DFT results

CoPtSi [P4/nmm], -2.25% uniaxial deformation along [001]
functional: PET-OMat-S (machine-learned potential)
elastic strain energy: 5.096 meV per atom
uniaxial normal stress (compression negative): -5.818 GPa

In2Al5P6As [R3m], under biaxial strain of -0.75% in the (11-20) plane
functional: PET-OMAD-S (machine-learned potential)
elastic strain energy: 1.163 meV per atom
mean biaxial stress (tension positive): -1.111 GPa